Computed values

GW (G₀W₀@r2SCAN) predicts that Li4CuNBrCl in Imm2 has a calculated direct band gap of 2.221 eV.
HSE06 gives trigonal Lu2O2Se in P-3m1, #164 a calculated direct band gap of 3.112 eV.
HSE06+D3(BJ) gives HfPt3S8 in P-3m1 a calculated direct band gap of 1.584 eV.
HISS predicts that chalcopyrite CdSnAs2 ((100)-plane biaxial strain: -0.5%) has a calculated direct band gap of 0.653 eV, an E(ε) − E(0) of 0.374 meV atom⁻¹ and a ⟨σ_∥⟩ (tension positive) of -0.418 GPa. Experiment gives unstrained CdSnAs2 (chalcopyrite, I-42d) a band gap of 0.26 eV.
MN15 predicts that tetragonal MgAl2GeN4 in I-42m, #121 ((100)-plane biaxial strain: +3%, cell clamped out of plane) has a calculated direct band gap of 5.891 eV.
HISS gives MgCd2Zn2Te5 in Imm2 a calculated direct band gap of 2.341 eV.
HSE12 gives rhombohedral MgZn4Se2Te3 in R3m, #160 a calculated direct band gap of 1.871 eV.
B3LYP gives antifluorite Mg2C ((110)-plane biaxial strain: +2.25%) a calculated direct band gap of 2.525 eV.
HSE06 gives rhombohedral KClF6 in R-3, #148 (uniaxially strained by +2.25% along [11-20]) a calculated direct band gap of 4.446 eV.
HSE06 predicts that tetragonal barium hafnium oxide Ba4Hf3O10 in I4/mmm, #139 (sheared by +1.5% between the [100] and [001] axes) has a calculated direct band gap of 5.281 eV, an E(ε) − E(0) of 0.720 meV atom⁻¹ and a stress in shear of 0.997 GPa.
HSE06+D3(BJ) gives HfZrS2Te2 in Cm (+2% biaxial strain in the (100) plane) a calculated direct band gap of 0.840 eV, an E(ε) − E(0) of 7.368 meV atom⁻¹ and a ⟨σ_∥⟩ (tension positive) of 2.336 GPa.
HISS predicts that tetragonal TiGeO4 in I-4m2, #119 ((110)-plane biaxial strain: -3.6%) has a calculated direct band gap of 5.103 eV, an E(ε) − E(0) of 27.82 meV atom⁻¹ and a ⟨σ_∥⟩ (tension positive) of -11.79 GPa.